Relaxed structures from a DFT study of Ni on Mg's site in MgZn3Se4 (P-43m)

They can include metastable forms and reference structures, such as a clean host or a free molecule. Learned potentials proposed many of the starting structures, and made any amorphous part.

A periodic cell (Mg5NiSe24Zn18, charge +2, net moment 2 μB), relaxed in HSE06:
48
Lattice="-5.7376 -5.7376 5.7376 -5.7376 5.7376 5.7376 -5.7376 0 -11.4751" pbc="T T T"
Se -7.233 1.498 -7.179
Zn -8.607 -2.889 -5.804
Mg -5.776 0.011 -5.72
Zn -8.616 2.903 -5.7
Se -10.111 -4.361 -4.387
Se -7.242 -1.508 -4.288
Se -10.007 1.469 -4.279
Se -12.958 -1.456 -4.248
Zn -11.52 -2.897 -2.878
Zn -8.602 -0.022 -2.866
Zn -2.874 -0.041 -2.867
Zn -11.421 2.901 -2.89
Zn -5.729 2.862 -2.859
Se -7.22 -4.284 -1.499
Se -10.012 -1.514 -1.5
Se -4.298 -1.448 -1.46
Se -12.914 1.501 -1.511
Se -7.214 1.461 -1.471
Se -10.021 4.299 -1.456
Se -15.832 -1.341 -1.373
Mg -11.457 0.011 -0.054
Zn -8.607 -2.89 -0.005
Mg -5.754 0.007 0.049
Zn -8.605 2.873 -0.006
Se -1.389 -1.36 1.379
Se -9.991 -4.284 1.494
Se -7.201 -1.516 1.496
Se -12.915 -1.449 1.454
Se -9.993 1.462 1.465
Se -4.298 1.502 1.5
Se -7.188 4.298 1.452
Zn -5.685 -2.896 2.865
Zn -14.336 -0.04 2.859
Zn -8.609 -0.022 2.862
Zn -2.87 0.059 2.868
Zn -11.477 2.86 2.854
Zn -5.778 2.906 2.884
Se -4.252 -1.454 4.241
Se -9.971 -1.505 4.285
Se -7.198 1.469 4.269
Se -7.097 -4.36 4.377
Mg -11.433 0.015 5.717
Mg -5.738 -0.025 5.737
Zn -8.594 2.898 5.682
Ni -5.745 5.729 5.743
Zn -8.597 -2.891 5.79
Se -9.973 1.498 7.175
Zn -8.601 0.051 8.598

A periodic cell (Mg5NiSe24Zn18, charge +4), relaxed in HSE06:
48
Lattice="-5.7376 -5.7376 5.7376 -5.7376 5.7376 5.7376 -5.7376 0 -11.4751" pbc="T T T"
Se -7.259 1.505 -7.17
Zn -8.556 -2.847 -5.833
Mg -5.795 0.006 -5.691
Zn -8.607 2.88 -5.62
Se -10.114 -4.468 -4.408
Se -7.262 -1.521 -4.265
Se -10.017 1.457 -4.278
Zn -2.968 -0.114 -2.93
Zn -11.36 2.893 -2.882
Zn -11.563 -2.865 -2.831
Zn -8.598 -0.025 -2.846
Zn -5.737 2.833 -2.848
Se -7.226 -4.286 -1.497
Se -9.994 -1.546 -1.515
Se -12.907 1.516 -1.526
Se -7.228 1.467 -1.472
Se -4.334 -1.45 -1.447
Se -10.035 4.309 -1.449
Se -15.921 -1.246 -1.257
Mg -11.426 0.005 -0.065
Zn -8.612 -2.912 -0.003
Zn -8.614 2.857 -0.005
Mg -5.8 0.009 0.063
Se -1.329 -1.267 1.275
Se -12.894 -1.451 1.444
Se -7.194 4.309 1.447
Se -9.999 -4.283 1.491
Se -7.228 -1.545 1.51
Se -9.994 1.466 1.468
Se -4.324 1.518 1.53
Zn -5.669 -2.865 2.83
Zn -8.626 -0.027 2.84
Zn -11.487 2.834 2.844
Zn -14.259 -0.118 2.927
Zn -2.91 0.107 2.898
Zn -5.87 2.893 2.88
Se -4.251 -1.48 4.235
Se -9.963 -1.522 4.26
Se -7.213 1.456 4.277
Se -7.113 -4.466 4.402
Zn -8.622 2.88 5.618
Ni -5.757 -5.653 5.749
Mg -11.432 0.003 5.687
Mg -5.745 -0.029 5.737
Zn -8.669 -2.849 5.833
Se -7.241 -1.475 7.24
Se -9.973 1.504 7.173
Zn -8.576 0.111 8.572

A periodic cell (Mg5NiSe24Zn18, charge +4), relaxed in HSE06 with forces of up to 0.14 eV/Å left:
48
Lattice="-5.7376 -5.7376 5.7376 -5.7376 5.7376 5.7376 -5.7376 0 -11.4751" pbc="T T T"
Se -7.261 1.498 -7.179
Zn -8.612 -2.889 -5.801
Mg -5.772 0.017 -5.71
Zn -8.623 2.912 -5.695
Se -10.118 -4.368 -4.379
Se -7.269 -1.523 -4.269
Se -10.014 1.465 -4.269
Zn -11.519 -2.908 -2.876
Zn -8.606 -0.023 -2.865
Zn -2.873 -0.031 -2.862
Zn -11.419 2.908 -2.901
Zn -5.739 2.862 -2.863
Se -7.24 -4.283 -1.509
Se -10.018 -1.525 -1.502
Se -4.313 -1.451 -1.461
Se -12.92 1.51 -1.512
Se -7.242 1.471 -1.472
Se -10.028 4.305 -1.455
Zn -8.611 -2.905 -0.011
Mg -11.455 0.002 -0.044
Mg -5.78 -0.001 0.041
Ni -0.012 0.005 0.001
Zn -8.612 2.886 -0.008
Se -1.398 -1.354 1.38
Se -9.996 -4.279 1.514
Se -12.925 -1.458 1.464
Se -7.228 -1.539 1.517
Se -9.992 1.467 1.476
Se -4.315 1.498 1.517
Se -7.211 4.294 1.463
Zn -14.341 -0.037 2.844
Zn -5.694 -2.894 2.869
Zn -8.617 -0.028 2.857
Zn -2.869 0.051 2.859
Zn -11.472 2.859 2.85
Zn -5.795 2.91 2.885
Se -4.254 -1.464 4.24
Se -9.975 -1.515 4.291
Se -7.218 1.46 4.275
Se -7.115 -4.366 4.379
Mg -11.448 0.015 5.708
Mg -5.74 -0.037 5.735
Zn -8.593 2.907 5.677
Zn -8.606 -2.903 5.788
Se -7.248 -1.472 7.25
Se -9.974 1.503 7.184
Zn -8.607 0.05 8.605
Se -10.106 -1.354 10.106

A periodic cell (Mg5NiSe24Zn18, charge -2), relaxed in HSE06:
48
Lattice="-5.7376 -5.7376 5.7376 -5.7376 5.7376 5.7376 -5.7376 0 -11.4751" pbc="T T T"
Se -7.199 1.475 -7.233
Mg -5.739 0.021 -5.764
Zn -8.659 2.927 -5.834
Zn -8.679 -2.932 -5.705
Se -10.121 -4.382 -4.404
Se -7.201 -1.458 -4.287
Se -10.008 1.493 -4.285
Zn -11.425 -2.936 -2.961
Zn -5.728 -2.837 -2.859
Zn -8.608 0.021 -2.89
Zn -11.551 2.931 -2.945
Zn -2.783 0.066 -2.805
Se -7.2 -4.264 -1.476
Se -10.011 -1.454 -1.484
Se -4.244 -1.451 -1.464
Se -12.952 1.48 -1.485
Se -7.187 1.481 -1.469
Se -10.011 4.286 -1.492
Se -15.86 -1.338 -1.347
Zn -8.599 -2.843 -0.01
Mg -11.492 0.02 -0.027
Mg -5.705 0.017 0.009
Zn -8.598 2.913 -0.012
Se -12.951 -1.449 1.443
Se -9.996 -4.265 1.461
Se -7.187 -1.456 1.468
Se -10.007 1.481 1.451
Se -4.243 1.478 1.465
Se -7.185 4.28 1.473
Zn -11.467 -2.834 2.84
Zn -2.791 -0.072 2.792
Zn -14.411 0.069 2.785
Zn -5.771 -2.937 2.943
Zn -8.588 0.021 2.873
Zn -5.64 2.928 2.926
Se -9.998 -1.456 4.271
Se -4.26 -1.463 4.258
Se -7.188 1.492 4.269
Se -7.076 -4.381 4.387
Ni -5.723 -5.719 5.721
Zn -8.517 -2.93 5.687
Mg -5.73 -0.002 5.731
Mg -11.459 0.02 5.75
Zn -8.533 2.929 5.815
Se -7.065 4.403 7.064
Se -7.2 -1.461 7.201
Se -9.993 1.479 7.211
Zn -8.666 -0.065 8.664

A periodic cell (Mg5NiSe24Zn18, charge +3, net moment 1 μB), relaxed in HSE06 with forces of up to 0.12 eV/Å left:
48
Lattice="-5.7376 -5.7376 5.7376 -5.7376 5.7376 5.7376 -5.7376 0 -11.4751" pbc="T T T"
Zn -8.587 0.044 -8.621
Se -7.252 1.496 -7.176
Zn -8.608 -2.898 -5.785
Mg -5.757 0.025 -5.715
Zn -8.62 2.902 -5.687
Se -10.118 -4.371 -4.363
Se -7.256 -1.516 -4.274
Se -10.02 1.449 -4.274
Se -12.979 -1.486 -4.227
Zn -11.504 -2.901 -2.875
Zn -8.599 -0.013 -2.868
Zn -2.872 -0.03 -2.873
Zn -11.418 2.908 -2.904
Se -7.229 -4.272 -1.51
Se -10.023 -1.516 -1.498
Se -4.296 -1.455 -1.455
Se -12.93 1.503 -1.514
Se -7.225 1.465 -1.471
Se -10.035 4.301 -1.46
Zn -8.604 -2.886 -0.02
Mg -11.447 0.016 -0.046
Mg -5.758 0.011 0.024
Zn -8.603 2.893 -0.024
Se -1.383 -1.368 1.373
Se -9.989 -4.269 1.508
Se -12.92 -1.454 1.465
Se -7.214 -1.526 1.505
Se -9.986 1.465 1.467
Se -4.3 1.49 1.515
Se -7.204 4.293 1.457
Zn -11.456 2.87 2.845
Zn -11.463 -2.864 2.877
Zn -5.705 -2.904 2.866
Zn -14.332 -0.033 2.856
Zn -8.608 -0.019 2.854
Zn -5.788 2.9 2.878
Se -4.256 -1.469 4.243
Se -9.97 -1.507 4.3
Se -7.204 1.447 4.282
Se -7.119 -4.371 4.377
Se -4.37 4.37 4.369
Ni -5.738 -5.733 5.734
Mg -11.445 0.024 5.701
Mg -5.745 -0.04 5.746
Zn -8.581 2.908 5.676
Zn -8.594 -2.899 5.777
Se -9.973 1.499 7.184
Zn -8.613 0.037 8.605

A periodic cell (Mg5NiSe24Zn18, charge +4, net moment 4 μB), relaxed in HSE06:
48
Lattice="-5.7376 -5.7376 5.7376 -5.7376 5.7376 5.7376 -5.7376 0 -11.4751" pbc="T T T"
Se -7.264 1.51 -7.171
Zn -8.607 -2.901 -5.815
Mg -5.793 0.002 -5.686
Zn -8.614 2.924 -5.67
Se -10.113 -4.384 -4.377
Se -12.944 -1.474 -4.259
Se -7.286 -1.538 -4.258
Se -10.014 1.491 -4.283
Zn -11.527 -2.918 -2.876
Zn -2.866 -0.055 -2.85
Zn -8.627 0.007 -2.879
Zn -11.392 2.929 -2.893
Zn -5.745 2.855 -2.832
Se -7.236 -4.285 -1.514
Se -10.001 -1.549 -1.521
Se -4.34 -1.445 -1.464
Se -12.907 1.52 -1.538
Se -7.225 1.45 -1.464
Se -15.82 -1.321 -1.382
Se -10.012 4.323 -1.436
Mg -11.424 0.008 -0.071
Zn -8.609 -2.906 0.003
Zn -8.6 2.875 -0.012
Mg -5.791 0.001 0.063
Se -1.392 -1.321 1.375
Se -7.204 4.321 1.426
Se -9.992 -4.293 1.518
Se -7.219 -1.553 1.526
Se -12.872 -1.439 1.465
Se -9.981 1.453 1.458
Se -4.302 1.517 1.529
Zn -14.343 -0.052 2.834
Zn -11.458 2.85 2.822
Zn -5.679 -2.915 2.868
Zn -8.578 0.008 2.876
Zn -2.892 0.033 2.889
Zn -5.802 2.929 2.877
Se -9.93 -1.526 4.265
Se -4.272 -1.471 4.256
Se -7.189 1.493 4.274
Se -7.109 -4.391 4.381
Mg -11.412 0.011 5.681
Mg -5.737 0.016 5.736
Zn -8.588 2.923 5.652
Ni -5.731 5.732 5.733
Zn -8.599 -2.907 5.796
Se -9.946 1.514 7.168
Zn -8.572 0.036 8.572

A periodic cell (Mg5NiSe24Zn18, charge +4), relaxed in DD-RSH-CAM:
48
Lattice="-5.7376 -5.7376 5.7376 -5.7376 5.7376 5.7376 -5.7376 0 -11.4751" pbc="T T T"
Se -7.271 1.472 -7.189
Se -10.123 4.365 -7.087
Zn -8.583 -2.915 -5.764
Mg -5.784 0.024 -5.741
Zn -8.631 2.893 -5.692
Se -10.019 -4.378 -4.284
Se -7.235 -1.479 -4.29
Se -10.032 1.44 -4.287
Zn -5.739 -2.857 -2.877
Zn -2.963 -0.043 -2.94
Zn -11.432 2.9 -2.897
Zn -11.496 -2.927 -2.85
Zn -14.35 0.008 -2.85
Zn -8.588 -0.032 -2.847
Se -7.192 -4.243 -1.461
Se -10.031 -1.485 -1.497
Se -12.911 1.472 -1.507
Se -7.227 1.501 -1.489
Se -10.038 4.317 -1.462
Se -4.3 -1.432 -1.436
Zn -8.611 -2.858 -0.01
Mg -11.445 0.022 -0.028
Mg -5.776 0.025 0.023
Zn -8.61 2.885 -0.014
Se -10.031 -4.245 1.448
Se -12.921 -1.432 1.438
Se -7.199 -1.487 1.49
Se -9.988 1.503 1.48
Se -4.326 1.475 1.515
Se -7.196 4.316 1.455
Zn -5.735 -2.922 2.849
Zn -8.631 -0.032 2.839
Zn -2.879 0.01 2.849
Zn -11.469 -2.858 2.866
Zn -14.26 -0.046 2.93
Zn -5.801 2.901 2.894
Se -7.217 -4.379 4.289
Se -9.989 -1.478 4.29
Se -4.264 -1.517 4.251
Se -7.2 1.439 4.294
Ni -5.754 -5.625 5.745
Mg -5.751 -0.085 5.745
Mg -11.44 0.022 5.729
Zn -8.597 2.893 5.696
Zn -8.647 -2.919 5.763
Se -7.125 4.352 7.105
Se -7.239 -1.524 7.235
Se -9.967 1.468 7.196

A periodic cell (Mg5NiSe24Zn18, charge +4), relaxed in DD-RSH-CAM:
48
Lattice="-5.7376 -5.7376 5.7376 -5.7376 5.7376 5.7376 -5.7376 0 -11.4751" pbc="T T T"
Se -7.261 1.48 -7.184
Zn -8.588 -2.89 -5.784
Mg -5.794 0 -5.75
Zn -8.644 2.9 -5.705
Se -9.993 -4.317 -4.253
Se -7.229 -1.508 -4.263
Se -10.024 1.455 -4.28
Zn -14.338 0.032 -2.855
Zn -8.617 -0.042 -2.869
Zn -2.931 -0.044 -2.925
Zn -11.446 2.906 -2.918
Zn -5.746 2.856 -2.872
Zn -11.513 -2.901 -2.848
Se -7.186 -4.28 -1.45
Se -10.02 -1.501 -1.468
Se -12.899 1.485 -1.49
Se -7.241 1.464 -1.485
Se -10.027 4.298 -1.454
Se -15.819 -1.378 -1.389
Se -4.31 -1.449 -1.441
Zn -8.615 -2.899 -0.009
Mg -11.451 0.009 -0.02
Mg -5.781 0.012 0.023
Zn -8.605 2.874 -0.016
Se -1.405 -1.375 1.393
Se -10.05 -4.288 1.453
Se -12.922 -1.455 1.452
Se -7.225 -1.51 1.477
Se -9.982 1.47 1.481
Se -4.332 1.481 1.492
Se -7.205 4.288 1.456
Zn -5.715 -2.895 2.845
Zn -14.28 -0.041 2.899
Zn -8.609 -0.039 2.869
Zn -2.889 0.027 2.855
Zn -11.457 2.858 2.858
Zn -5.776 2.904 2.914
Se -7.246 -4.317 4.255
Se -10.013 -1.495 4.271
Se -4.273 -1.49 4.255
Se -7.206 1.456 4.285
Ni -5.749 -5.578 5.733
Mg -5.75 -0.057 5.743
Mg -11.427 -0.002 5.74
Zn -8.574 2.904 5.707
Zn -8.644 -2.891 5.772
Se -7.231 -1.494 7.227
Se -9.975 1.483 7.187

A periodic cell (Mg5NiSe24Zn18, charge +3, net moment 1 μB), relaxed in DD-RSH-CAM:
48
Lattice="-5.7376 -5.7376 5.7376 -5.7376 5.7376 5.7376 -5.7376 0 -11.4751" pbc="T T T"
Se -7.219 1.455 -7.196
Zn -8.61 -2.875 -5.754
Mg -5.755 0.003 -5.721
Zn -8.596 2.875 -5.693
Se -10.067 -4.332 -4.323
Se -7.232 -1.488 -4.252
Se -10.019 1.467 -4.279
Zn -11.506 -2.88 -2.867
Zn -14.308 0.049 -2.893
Zn -8.614 0.005 -2.864
Zn -2.868 0.001 -2.857
Zn -11.421 2.918 -2.896
Zn -5.74 2.873 -2.859
Se -7.2 -4.277 -1.471
Se -10.018 -1.495 -1.474
Se -12.917 1.513 -1.497
Se -7.221 1.467 -1.452
Se -10.015 4.323 -1.464
Se -4.315 -1.449 -1.447
Zn -8.605 -2.889 -0.016
Ni -17.142 -0.03 -0.032
Mg -11.456 0.02 -0.038
Mg -5.788 -0.009 0.026
Zn -8.607 2.885 -0.015
Se -1.436 -1.383 1.399
Se -10.021 -4.286 1.492
Se -7.23 -1.525 1.514
Se -12.912 -1.448 1.458
Se -10.006 1.463 1.457
Se -4.314 1.463 1.489
Se -7.217 4.313 1.454
Zn -14.321 0.01 2.842
Zn -11.457 2.868 2.84
Zn -5.709 -2.898 2.875
Zn -8.618 -0.007 2.871
Zn -2.89 0.01 2.868
Zn -5.824 2.875 2.865
Se -9.996 -1.499 4.286
Se -4.287 -1.476 4.28
Se -7.22 1.457 4.28
Se -7.164 -4.367 4.366
Mg -11.44 0 5.715
Mg -5.746 0.008 5.734
Zn -8.592 2.907 5.703
Zn -8.616 -2.889 5.771
Se -7.202 -1.482 7.198
Se -9.995 1.48 7.186
Se -9.98 -1.477 9.972

A periodic cell (Mg5NiSe24Zn18, charge +2, net moment 2 μB), relaxed in DD-RSH-CAM:
48
Lattice="-5.7376 -5.7376 5.7376 -5.7376 5.7376 5.7376 -5.7376 0 -11.4751" pbc="T T T"
Se -7.208 1.475 -7.196
Zn -8.602 -2.88 -5.768
Mg -5.759 0.005 -5.728
Zn -8.604 2.897 -5.742
Se -10.067 -4.323 -4.331
Se -7.22 -1.486 -4.286
Se -9.998 1.465 -4.294
Zn -11.485 -2.886 -2.883
Zn -8.597 -0.014 -2.863
Zn -2.874 -0.012 -2.878
Zn -11.395 2.87 -2.867
Se -7.206 -4.271 -1.483
Se -10.018 -1.478 -1.482
Se -4.29 -1.443 -1.462
Se -12.928 1.482 -1.487
Se -7.205 1.468 -1.468
Se -10.009 4.304 -1.456
Se -15.798 -1.389 -1.409
Zn -8.614 -2.881 -0.013
Mg -11.452 0.011 -0.023
Mg -5.751 0.007 0.024
Zn -8.593 2.882 -0.001
Se -12.923 -1.442 1.445
Se -10.007 -4.276 1.473
Se -7.202 -1.491 1.469
Se -1.488 -1.478 1.483
Se -9.997 1.474 1.458
Se -4.282 1.478 1.473
Se -7.178 4.307 1.465
Zn -11.47 -2.866 2.873
Zn -5.721 -2.882 2.858
Zn -14.324 -0.014 2.857
Zn -8.61 -0.013 2.853
Zn -2.889 0.054 2.888
Zn -11.47 2.867 2.857
Zn -5.733 2.898 2.872
Se -7.149 -4.322 4.331
Se -9.994 -1.468 4.28
Se -4.282 -1.465 4.272
Se -7.184 1.466 4.261
Zn -8.597 -2.882 5.749
Mg -11.459 0.011 5.713
Mg -5.748 -0.012 5.747
Zn -8.611 2.866 5.664
Ni -5.761 5.705 5.76
Se -7.213 -1.462 7.213
Se -9.996 1.477 7.192
Zn -8.597 0.018 8.597

A periodic cell (Mg5NiSe24Zn18, net moment 2 μB), relaxed in DD-RSH-CAM:
48
Lattice="-5.7376 -5.7376 5.7376 -5.7376 5.7376 5.7376 -5.7376 0 -11.4751" pbc="T T T"
Se -7.198 1.47 -7.19
Zn -8.636 -2.896 -5.744
Mg -5.745 0 -5.726
Zn -8.599 2.894 -5.737
Se -10.077 -4.332 -4.339
Se -12.922 -1.459 -4.287
Se -7.219 -1.474 -4.29
Se -10.016 1.485 -4.281
Zn -11.472 -2.896 -2.894
Zn -5.743 -2.869 -2.879
Zn -8.612 0.002 -2.878
Zn -11.478 2.904 -2.879
Zn -2.848 0.011 -2.847
Se -7.204 -4.282 -1.475
Se -10.016 -1.475 -1.477
Se -15.731 -1.425 -1.478
Se -4.287 -1.449 -1.468
Se -12.924 1.475 -1.471
Se -7.199 1.459 -1.462
Se -10.015 4.292 -1.459
Zn -8.606 -2.872 -0.003
Mg -11.466 -0.001 -0.018
Mg -5.747 -0.004 0.012
Zn -8.605 2.874 -0.004
Se -10.008 -4.282 1.469
Se -7.195 -1.477 1.475
Se -12.924 -1.448 1.463
Se -1.466 -1.405 1.458
Se -10.011 1.459 1.456
Se -4.285 1.47 1.463
Se -7.197 4.293 1.454
Zn -14.364 0.011 2.843
Zn -11.467 -2.868 2.873
Zn -5.74 -2.9 2.892
Zn -8.598 0.002 2.872
Zn -2.888 0.024 2.889
Zn -5.736 2.895 2.865
Se -7.141 -4.332 4.34
Se -9.995 -1.47 4.285
Se -4.287 -1.459 4.28
Se -7.195 1.485 4.276
Zn -8.58 -2.892 5.739
Mg -11.466 0.003 5.723
Mg -5.736 0.019 5.734
Zn -8.604 2.902 5.733
Ni -5.726 5.65 5.724
Se -10.009 1.475 7.184
Zn -8.58 0.026 8.576

A periodic cell (Mg5NiSe24Zn18, charge -1, net moment 1 μB), relaxed in DD-RSH-CAM:
48
Lattice="-5.7376 -5.7376 5.7376 -5.7376 5.7376 5.7376 -5.7376 0 -11.4751" pbc="T T T"
Zn -8.595 -0.02 -8.613
Se -10.021 -1.467 -7.187
Se -7.209 1.477 -7.192
Zn -8.63 2.928 -5.775
Zn -8.641 -2.92 -5.72
Mg -11.469 0.019 -5.742
Mg -5.755 0.004 -5.749
Se -10.037 -4.336 -4.305
Se -12.911 -1.469 -4.293
Se -7.206 -1.466 -4.288
Se -10.011 1.491 -4.281
Zn -11.447 -2.918 -2.908
Zn -5.735 -2.859 -2.868
Zn -14.338 -0.021 -2.871
Zn -8.612 0.009 -2.884
Zn -2.848 0.033 -2.861
Zn -11.507 2.928 -2.908
Se -10.016 -1.459 -1.471
Se -4.279 -1.445 -1.465
Se -12.921 1.474 -1.481
Se -7.193 1.46 -1.462
Se -10.01 4.287 -1.457
Se -7.178 -4.275 -1.449
Se -15.767 -1.382 -1.438
Zn -8.6 -2.856 -0.003
Ni -17.198 0.006 -0.011
Mg -11.476 0.011 -0.017
Mg -5.728 0.009 0.016
Zn -8.6 2.879 -0.002
Se -10.022 -4.273 1.445
Se -1.426 -1.376 1.428
Se -7.185 -1.463 1.47
Se -12.923 -1.446 1.462
Se -10.007 1.46 1.46
Se -4.278 1.472 1.473
Se -7.19 4.289 1.454
Zn -11.464 -2.857 2.865
Zn -5.75 -2.92 2.907
Zn -14.353 0.031 2.856
Zn -8.586 0.008 2.882
Zn -5.69 2.928 2.898
Se -7.164 -4.337 4.302
Se -9.995 -1.465 4.285
Se -7.186 1.494 4.274
Zn -8.557 -2.92 5.717
Mg -11.444 0.006 5.747
Zn -8.565 2.934 5.768
Se -9.989 1.48 7.19

A periodic cell (Mg5NiSe24Zn18, charge -2), relaxed in DD-RSH-CAM:
48
Lattice="-5.7376 -5.7376 5.7376 -5.7376 5.7376 5.7376 -5.7376 0 -11.4751" pbc="T T T"
Se -7.195 1.472 -7.224
Mg -5.739 0.02 -5.767
Zn -8.661 2.93 -5.834
Zn -8.679 -2.932 -5.704
Se -10.121 -4.379 -4.402
Se -7.195 -1.453 -4.295
Se -10.011 1.487 -4.289
Zn -11.425 -2.935 -2.96
Zn -5.729 -2.84 -2.861
Zn -8.608 0.02 -2.89
Zn -11.55 2.933 -2.946
Zn -2.782 0.069 -2.804
Se -7.194 -4.275 -1.47
Se -10.019 -1.449 -1.477
Se -4.251 -1.447 -1.462
Se -12.943 1.477 -1.482
Se -7.181 1.472 -1.464
Se -10.014 4.29 -1.485
Se -15.86 -1.338 -1.348
Zn -8.599 -2.847 -0.01
Mg -11.494 0.02 -0.026
Mg -5.703 0.017 0.008
Zn -8.598 2.91 -0.012
Se -12.944 -1.446 1.441
Se -10.012 1.473 1.446
Se -10.002 -4.275 1.455
Se -7.18 -1.451 1.46
Se -4.252 1.475 1.462
Se -7.183 4.283 1.467
Zn -11.465 -2.837 2.842
Zn -2.789 -0.07 2.791
Zn -14.412 0.073 2.784
Zn -5.772 -2.936 2.942
Zn -8.588 0.02 2.873
Zn -5.64 2.93 2.927
Se -10.004 -1.452 4.28
Se -4.264 -1.453 4.263
Se -7.184 1.486 4.272
Se -7.077 -4.378 4.384
Ni -5.723 -5.719 5.721
Zn -8.517 -2.93 5.686
Mg -5.73 0 5.731
Mg -11.459 0.019 5.753
Zn -8.531 2.932 5.815
Se -7.066 4.402 7.066
Se -7.195 -1.451 7.196
Se -9.997 1.475 7.202
Zn -8.667 -0.063 8.665

A periodic cell (Mg5NiSe24Zn18, charge -2), relaxed in DD-RSH-CAM:
48
Lattice="-5.7376 -5.7376 5.7376 -5.7376 5.7376 5.7376 -5.7376 0 -11.4751" pbc="T T T"
Zn -8.563 -0.054 -8.644
Se -7.187 1.454 -7.222
Mg -5.73 0.007 -5.764
Zn -8.61 2.896 -5.797
Zn -8.624 -2.887 -5.732
Se -10.067 -4.283 -4.345
Se -7.191 -1.446 -4.304
Se -10.005 1.494 -4.285
Zn -11.45 -2.884 -2.905
Zn -5.729 -2.853 -2.871
Zn -8.592 0.027 -2.878
Zn -11.515 2.9 -2.894
Zn -2.817 0.067 -2.841
Se -7.178 -4.272 -1.458
Se -4.246 -1.451 -1.468
Se -10.019 -1.447 -1.472
Se -12.944 1.454 -1.476
Se -10.01 4.29 -1.491
Se -7.172 1.474 -1.449
Zn -8.598 -2.863 -0.007
Mg -11.492 0.002 -0.018
Mg -5.705 0.001 0.001
Zn -8.596 2.894 -0.008
Se -10.019 -4.273 1.443
Se -12.952 -1.449 1.446
Se -10.025 1.475 1.433
Se -7.176 -1.447 1.456
Se -4.248 1.452 1.455
Se -7.182 4.287 1.474
Zn -14.375 0.069 2.82
Zn -11.471 -2.852 2.85
Zn -5.745 -2.886 2.887
Zn -8.601 0.029 2.858
Zn -5.676 2.896 2.873
Se -7.13 -4.282 4.33
Se -10.006 -1.444 4.283
Se -4.277 -1.441 4.277
Se -7.191 1.495 4.268
Zn -8.571 -2.882 5.712
Mg -11.466 0.007 5.748
Mg -5.73 0.031 5.73
Zn -8.582 2.9 5.776
Se -7.141 4.322 7.141
Se -7.183 -1.44 7.183
Se -10.006 1.456 7.201
Zn -8.632 -0.05 8.625
Se -10.052 -1.418 10.054
Ni -11.464 -0.01 11.463

A periodic cell (Mg5NiSe24Zn18, charge +4, net moment 4 μB), relaxed in DD-RSH-CAM:
48
Lattice="-5.7376 -5.7376 5.7376 -5.7376 5.7376 5.7376 -5.7376 0 -11.4751" pbc="T T T"
Se -7.237 1.471 -7.197
Zn -8.593 -2.887 -5.804
Mg -11.465 0.016 -5.739
Mg -5.778 0.007 -5.723
Zn -8.589 2.9 -5.696
Se -10.05 -4.387 -4.404
Se -7.248 -1.51 -4.259
Se -9.993 1.464 -4.279
Zn -11.51 -2.948 -2.912
Zn -14.297 0.019 -2.896
Zn -8.608 0.002 -2.86
Zn -2.867 0.018 -2.871
Zn -11.376 2.891 -2.874
Zn -5.767 2.861 -2.836
Se -7.224 -4.262 -1.516
Se -10.029 -1.539 -1.528
Se -12.889 1.485 -1.496
Se -4.308 -1.426 -1.447
Se -15.738 -1.349 -1.376
Se -7.218 1.459 -1.433
Se -9.999 4.334 -1.442
Zn -8.608 -2.897 -0.008
Ni -0.103 -0.059 0.018
Mg -11.421 -0.011 -0.029
Zn -8.588 2.901 0.008
Mg -5.761 0.014 0.062
Se -10.032 -4.271 1.494
Se -7.22 -1.519 1.481
Se -1.511 -1.478 1.51
Se -12.891 -1.45 1.461
Se -9.978 1.465 1.456
Se -4.284 1.534 1.518
Se -7.191 4.353 1.452
Zn -14.333 -0.011 2.81
Zn -11.425 2.882 2.822
Zn -5.701 -2.887 2.853
Zn -8.575 0.011 2.862
Zn -2.917 0.02 2.902
Zn -5.807 2.926 2.869
Se -7.157 -4.336 4.326
Se -9.968 -1.471 4.269
Se -4.3 -1.485 4.283
Se -7.182 1.486 4.281
Zn -8.599 -2.902 5.733
Mg -11.442 0.026 5.683
Zn -8.606 2.885 5.675
Se -7.192 -1.469 7.187
Se -9.985 1.477 7.19

A periodic cell (Mg5NiSe24Zn18, charge +1, net moment 3 μB), relaxed in DD-RSH-CAM:
48
Lattice="-5.7376 -5.7376 5.7376 -5.7376 5.7376 5.7376 -5.7376 0 -11.4751" pbc="T T T"
Se -7.203 1.475 -7.187
Zn -8.602 -2.872 -5.76
Mg -5.747 0.001 -5.724
Zn -8.611 2.905 -5.734
Se -10.061 -4.323 -4.326
Se -7.215 -1.483 -4.287
Se -10.002 1.458 -4.291
Zn -11.476 -2.878 -2.882
Zn -8.599 -0.01 -2.864
Zn -2.859 0 -2.872
Zn -11.399 2.868 -2.867
Zn -5.733 2.867 -2.867
Se -7.2 -4.275 -1.477
Se -10.017 -1.476 -1.475
Se -4.286 -1.447 -1.465
Se -12.925 1.476 -1.479
Se -7.199 1.461 -1.463
Se -10.011 4.299 -1.459
Se -15.8 -1.39 -1.41
Zn -8.612 -2.886 -0.006
Mg -11.452 -0.003 -0.01
Mg -5.751 0.001 0.012
Ni -0.022 -0.008 0.022
Zn -8.592 2.875 -0.002
Se -10.013 -4.283 1.467
Se -7.196 -1.487 1.466
Se -1.484 -1.471 1.478
Se -12.924 -1.449 1.452
Se -10.004 1.468 1.452
Se -4.287 1.477 1.466
Se -7.184 4.298 1.459
Zn -14.333 0 2.85
Zn -5.723 -2.874 2.86
Zn -8.609 -0.01 2.854
Zn -2.883 0.059 2.884
Zn -11.473 2.86 2.856
Zn -5.737 2.906 2.875
Se -7.153 -4.323 4.322
Se -9.998 -1.468 4.281
Se -4.28 -1.462 4.273
Se -7.185 1.459 4.261
Zn -8.595 -2.874 5.739
Mg -11.473 0.001 5.707
Mg -5.748 0.002 5.745
Zn -8.611 2.864 5.664
Se -7.209 -1.46 7.21
Se -10.004 1.471 7.186
Zn -8.603 0.016 8.6
